DFT results

compound & symmetry & system & functional & remark & result \\
\hline
CdHgSeTe & #156 & Cl substitutional on Se (site 1 of 3), substituted fraction x = 1/9 & MS-B86bl & doubtful: the moment doesn't fit the electron count, so bands are partly filled on this k-mesh & total magnetization of the cell 0.555 μ_B; maximum local spin moment 0.038 μ_B \\
InPO4 & I41/amd & neutral In vacancy, 36-atom cell, from the pure elements & PBEsol & - & energy of formation 9.24 eV \\
GeSn & #4 & (100) face, 12.6 Å thick hydrogen-passivated film & PBEsol & - & computed VBM–CBM gap 0.51 eV \\
Hf$_{3}$N$_{7}$Ti$_{4}$ & #166 & Pb substitutional on Hf (site 2 of 2), x_Pb = 11.1% & r2SCAN & - & DOS within ~0.4 eV of E$_{F}$ 0.354 states/eV per atom \\
NiPt$_{2}$Si$_{4}$ & #166 & - & SevenNet-0 (machine-learned potential) & - & V/N 15.0 Å³/atom \\
AlGa$_{2}$InO$_{6}$ & #148 & - & PBEsol+D3 & - & electron effective mass m* 0.27 mₑ \\
BaNb$_{5}$O$_{8}$ & #83 & neutral Nb self-interstitial, 28-atom supercell & r2SCAN & - & DOS within ~0.4 eV of E$_{F}$ 0.240 states/eV per atom \\
CN$_{6}$Ti$_{7}$ & #12 & neutral missing Ti atom (site 3 of 4), 42-atom simulation cell, with respect to the elemental phases & r2SCAN+rVV10 & - & energy of formation 3.27 eV \\